Calculated properties

AbC AcB antiparallel stacking of bilayer CdI2-type PbCl2, anion positions in capital letters, lowest atomic plane first / HSE06 on r2SCAN+rVV10 geometries (remark: not checked against measurements) / ⟨φ⟩_top − ⟨φ⟩_bottom (layer averages of the electrostatic potential at the atoms) -98.4 mV